crystal & space group & system & theory & remark & result \\
\hline
gas-phase reaction PMe2(OiPr) → PMe2 + OiPr & - & - & a collision-limit estimate on r2SCAN-D4//PBE0-D3(BJ) & not checked against measurements & log10 of an upper bound on the high-pressure rate constant in s⁻¹ (200 °C) -16.9; log10 of an upper bound on the high-pressure rate constant in s⁻¹ (300 °C) -10.5; log10 of an upper bound on the high-pressure rate constant in s⁻¹ (400 °C) -6.0 \\
wurtzite gallium nitride & - & boron–vacancy complex (B_Ga–v_N), q = +1 & DFT (r2SCAN) & such values missed their lab check, which had only other elements & initial-state Ga 2p binding-energy shift from the perfect crystal (mean over 3 atoms 2.6 Å from the defect's centre) 0.75 eV; initial-state Ga 2p binding-energy shift from the perfect crystal (mean over 3 atoms 3.8 Å from the defect's centre) 0.55 eV \\
free pair of neutral aluminum and tantalum atoms & - & for the lowest-energy unrestricted determinant found & scalar-relativistic r2SCAN & - & net number of unpaired spins (0.25 Å apart) 2; net number of unpaired spins (0.3 Å apart) 2; net number of unpaired spins (0.35 Å apart) 2; net number of unpaired spins (0.4 Å apart) 2; net number of unpaired spins (0.45 Å apart) 2; net number of unpaired spins (0.5 Å apart) 4 \\
free pair of neutral niobium and indium atoms & - & lowest electronic state found, head-on collision, vs. center-of-mass energy & scalar-relativistic LDA & not checked against measurements & distance of closest approach (at 1 eV) 2.054 Å; distance of closest approach (at 3 eV) 1.947 Å; distance of closest approach (at 10 eV) 1.732 Å; distance of closest approach (at 30 eV) 1.485 Å; distance of closest approach (at 100 eV) 1.192 Å; distance of closest approach (at 300 eV) 0.934 Å \\
pristine Ir(111) & - & C atom (bonded to H, 2 C and Ru; one of 7 alike) of intact adsorbed Ru(EtCp)2, adsorbed at a surface density of 0.98 × 10¹⁴ per cm² & r2SCAN+rVV10 & partly dissociated, with a bond stretched by over 18%; at best metastable, as a reacted form is lower & bond length C-H 1.08 Å; shortest bond length C-C 1.41 Å; longest bond length C-C 1.47 Å; bond length C-Ru 2.17 Å; height above the adsorbate-free surface's top heavy atom 3.1 Å \\
(110) surface of silicon with every outermost atom terminated by a single hydrogen atom & - & etch step (*Si)(*SiH)2SiF + HCl(g) → (*Si)(*SiH)SiClF + *SiH2 (HCl breaking the Si-Si chain bond), 1.25 nm² supercell & r2SCAN+rVV10 & - & zero-point correction to the activation barrier (from the adsorbed state) -0.05 eV; zero-point correction to the transition-state energy (relative to the separated reactants) -0.01 eV; zero-point correction to the adsorption energy before reaction 0.04 eV; zero-point correction to the reaction energy (from the separated reactants to the product) 0.07 eV \\
Pca2₁ HfO₂ with an uncompensated oxygen-vacancy concentration of 3.12% of the O sublattice & - & (001) film, ε_biaxial = 0%, Hf₃₂O₆₂ per cell & DFT (r2SCAN) & not checked against measurements & lattice constant a 5.245 Å; lattice constant b 5.028 Å; lattice constant c 5.042 Å \\
reaction CF₃CH₂CH₃(g) → CF₃CH₂CH₂(g) + H(g) & - & parent molecule: 1,1,1-trifluoropropane & CCSD(T)//ωB97X-D3(BJ) & not checked against measurements & bond dissociation energy at 0 K 4.35 eV \\
gas-phase electron-impact dissociative ionization SiH + e⁻ → Si⁺ + H + 2e⁻ & - & - & CCSD(T)//ωB97X-D3(BJ) & not checked against measurements & thermochemical threshold energy at 0 K 11.16 eV \\
the reaction dmap* → CH3N(CH3)CH2C(CH3)O* + H* on Ni-terminated δ-Ni2Si(100) (axes b < a < c) & - & dmap: 1-dimethylamino-2-propoxide & optB88-vdW//rev-vdW-DF2 & the same calculation in rev-vdW-DF2 missed its lab check & activation barrier from the adsorbed reactant 1.17 eV \\
α-quartz silica & - & arsenic–carbon complex (As_Si–C_O), charge 0, C1 symmetry, local vibrational mode: the highest of 2, mainly a stretch of O-C & DFT (r2SCAN) & its lab check passed, but had no case like this & harmonic wavenumber 1304 cm-1; harmonic wavenumber (¹³C in place of ¹²C at the defect's C) 1280 cm-1; harmonic wavenumber (¹⁸O in place of ¹⁶O at an O 1.36 Å from the defect's C) 1277 cm-1 \\
Al_i in amorphous SrTiO₃ & - & charge state +3, ground-state site in each structural model, averaged over models & DFT (r2SCAN) & this method missed its lab check; a learned potential made the glass & distance from Al to its nearest atom 1.78 Å \\
amorphous indium gallium oxide with an atomic In:Ga ratio of 1:1 & - & O atom (bonded to 2 In and 1 Ga; 3.91 Å from the defect) at interstitial H (charge +1; as a hydroxyl; nearest metals Ga at 2.4 Å, In at 2.7 Å, In at 2.8 Å, Ga at 3.1 Å and Ga at 3.3 Å) & HSE06 on r2SCAN geometries & such values missed their lab check; a learned potential made the glass & quadrupole coupling C_Q of ¹⁷O 5.16 MHz \\
Co_3 on clean monoclinic HfO₂(-111) & - & most stable horizontal arrangement & r2SCAN+rVV10 & - & shortest Co-Co distance within the cluster 2.27 Å; shortest distance to a surface O atom 1.98 Å; net Bader charge on the cluster 0.39 e; net Hirshfeld spin moment on the cluster 5.4 μB; adhesion energy against the free cluster frozen in this shape (positive if bound) 4.62 eV \\
gas-phase reaction TiCl4(AsH3) → TiCl4 + AsH3 & - & - & r2SCAN-D4//PBE0-D3(BJ) & not checked against measurements & bond dissociation enthalpy at 298 K 3.2 kJ/mol \\
Al(CH₃)₃F(ads) → Al(CH₃)₂F(ads) + CH₃(ads) on Mo(111) & - & - & harmonic transition-state theory on rev-vdW-DF2 & this method missed its lab check on barriers; no saddle, as the path falls straight to the products & log10 of the forward rate constant in s⁻¹ (200 °C) 12.3; log10 of the forward rate constant in s⁻¹ (300 °C) 12.3; log10 of the forward rate constant in s⁻¹ (400 °C) 12.4; log10 of the backward rate constant in s⁻¹ (300 °C, per site at unit coverages) -2.0 \\
ZnInGaO₄ (indium gallium zinc oxide) & R3m, no. 160 & cobalt dopant on a zinc site & DD-RSH-CAM & not converged with the cell's size; less sure for a partly filled d or f shell; the carriers may be the host's own; a charge may not be stable; the host's gap may be too wide; this method missed its lab check & transition level above valence band (+3/+2) 0.47 eV; transition level below conduction band (+3/+2) 4.00 eV \\
reactant-side complex on the gas-phase potential energy surface for MoO₂Br₂ + B(OH)(OSiH₃)₂ → MoO(OB(OSiH₃)₂)(OH)Br₂ & - & singlet; second reactant: a molecular model of boron's hydroxyl; surface modeled: silica & ωB97X-D3(BJ) & - & entropy at 298 K and 1 bar relative to the separated reactants -175.0 J/(mol K); total Hirshfeld charge on the first reactant's atoms -0.02 e \\
the reaction Ti(N(CH3)2)2Cl2(g) + 7 AlH3(N(CH3)3)(g) → Al3Ti(s) + 2 AlH2(N(CH3)2)(g) + 2 AlH2Cl(g) + 7 N(CH3)3(g) + 13/2 H2(g) & - & - & r2SCAN+rVV10//rev-vdW-DF2 & this method missed its lab check, putting depositions too far uphill & electronic reaction energy 3.45 eV; reaction free energy with each gas at 1 bar (200 °C) -2.88 eV; reaction free energy with each gas at 1 bar (300 °C) -4.07 eV; reaction free energy with each gas at 1 bar (400 °C) -5.27 eV \\
hydrogenated silicon nitride glass (SiN:H, H atomic fraction 20%) represented by Si₄₄N₆₂H₂₆ & - & one CH4 molecule, most stable site in a single supercell, center 3.08 Å from the nearest unperturbed host atom, shortest guest–host distance d(H–H) = 2.53 Å & rev-vdW-DF2 on r2SCAN+rVV10 geometries & not checked against measurements; the glass is a bond-switching model & solution energy (from the free gas, negative if bound) -0.41 eV \\
the reaction Ti(Cp)* → Ti* + (Cp)* on N/Ti-terminated TiN(100) & - & - & RPBE//rev-vdW-DF2 & the saddle has no imaginary mode on a rigid slab; the top lies below the separated reactants or products & activation barrier from the adsorbed reactant 2.38 eV \\
m-ZrO₂(-111) hydroxylated with 4.5 bridging OH nm⁻² & - & bis(2,4-dimethylpentadienyl)ruthenium adsorbed, 1.33 nm² surface unit cell & transition-state theory on HSE06-D3(BJ)//r2SCAN+rVV10 & not checked against measurements & Arrhenius activation energy of molecular desorption (250 °C) 1.20 eV; log10 of the rate constant of molecular desorption in s⁻¹ (150 °C) 3.2; log10 of the rate constant of molecular desorption in s⁻¹ (250 °C) 6.0; log10 of the rate constant of molecular desorption in s⁻¹ (350 °C) 7.9; log10 of the rate constant of molecular desorption in s⁻¹ (450 °C) 9.2 \\
the gas-phase dissociation GaMe2(SiCl3)⁺ → GaMe(SiCl3)⁺ + CH3 & - & - & ωB97M-V//ωB97X-D3(BJ) & not checked against measurements & dissociation energy at 0 K 1.09 eV \\
TiRh₃ & Pm-3m, no. 221 & single-crystalline, (111) top surface, in-plane current with I ⟂ [10-1], specularity parameter p = 0 at all surfaces & r2SCAN + a Boltzmann size-effect model & not checked against measurements; its bulk resistivity comes from a calculation that missed its lab check & thin-film resistivity at 295 K (5 nm thick) 19.7 μΩ cm; thin-film resistivity at 295 K (10 nm thick) 15.8 μΩ cm; thin-film resistivity at 295 K (20 nm thick) 13.8 μΩ cm \\
gas-phase reaction Al(C2H5)2I → Al(C2H5)I + C2H5 & - & - & PBE0-D3(BJ) & not checked against measurements & reaction enthalpy at 298 K 298.9 kJ/mol; reaction entropy at 298 K and 1 bar 203 J/(mol K) \\
wurtzite MgO with 5 Be for Mg in 16 formula units & - & one quasi-random cell, stress-free & HSE06 on r2SCAN+rVV10 geometries & not checked against measurements; the wurtzite cell's phonons weren't tested & energy relative to the rock-salt phase -21.7 meV per formula unit \\
a free-standing (-111) film of 5 cation layers cut from monoclinic (P21/c) Hf0.5Zr0.5O2 & - & Hf and Zr in alternate planes, with 4 × (O replaced by 2 F) on each face per 44 Å² cell & one-shot HSE06 on r2SCAN+rVV10 orbitals and geometries & not checked against measurements; the k-mesh can miss a band edge & electron affinity (from the bulk band edge, face with the higher vacuum level) 5.20 eV; electron affinity (from the bulk band edge, face with the lower vacuum level) 5.15 eV \\
third transition state in the aqueous cleavage of the Si-N bond of Si(NH2)3-NHSi(NH2)3 (a cluster model of silicon nitride) by HF with H3O⁺ & - & 3 further explicit waters, etchant at 1 mol/L, its parts already together, associative path; at this point: Si-O forms & B3LYP-D4/C-PCM & - & Si-N distance (bond to the leaving group) 1.754 Å; magnitude of the imaginary frequency 64 cm-1; Si-O distance (forming bond) 2.481 Å; angle between the forming bond and the bond to the leaving group 81 degrees \\
Nb3Be2 & P4/mbm & r2SCAN structure & HSE06 + Boltzmann transport with a constant mean free path & not checked against measurements & transverse orbital magnetoresistance Δρ/ρ (averaged over three axes, with field times mean free path at 100 T nm) 1.7 %; transverse orbital magnetoresistance Δρ/ρ (averaged over three axes, with field times mean free path at 1000 T nm) 39 %; longitudinal orbital magnetoresistance Δρ/ρ (averaged over three axes, with field times mean free path at 100 T nm) 0.45 %; longitudinal orbital magnetoresistance Δρ/ρ (averaged over three axes, with field times mean free path at 1000 T nm) 8.0 % \\
cleavage of the Si–O bond in SiH₃-OH by aqueous H₃PO₄ & - & with 3 extra explicit water molecules and 1 M etchant, via an associative route & ωB97M-V/SMD//B3LYP-D4 & this method missed its lab check & gas-phase electronic part of the Gibbs energy barrier at 25 °C -32.9 kJ/mol; continuum solvation part of the Gibbs energy barrier at 25 °C 37.4 kJ/mol; zero-point part of the Gibbs energy barrier at 25 °C 4.7 kJ/mol; thermal enthalpy part of the Gibbs energy barrier at 25 °C -4.3 kJ/mol; entropic (-TΔS) part of the Gibbs energy barrier at 25 °C 55.3 kJ/mol \\
wurtzite Al₀.₆₇Sc₀.₃₃N:O with 12.5% anion-site substitution and 4.17% of cation sites vacant for charge compensation & - & zero external stress, random alloy modelled by one Al₃₀Sc₁₆N₄₂O₆ SQS & r2SCAN+rVV10 & - & static permittivity perpendicular to c (at fixed strain) 9.06; static permittivity along c (at fixed strain) 12.97 \\
CH₃CHCH₂ on Ru(0001) & - & - & detailed balance with unit sticking on rev-vdW-DF2 & this method missed its lab check on binding energies & log10 of the desorption rate constant in s⁻¹ (200 °C) 2.0; log10 of the desorption rate constant in s⁻¹ (300 °C) 4.7; log10 of the desorption rate constant in s⁻¹ (400 °C) 6.6 \\